Computed values

Within r²SCAN+rVV10, orthorhombic PuSI [No. 59] is found to have an average Bader volume per Pu atom of 21.6 Å³, an average Bader volume per S atom of 31.8 Å³ and an average Bader volume per I atom of 53.5 Å³.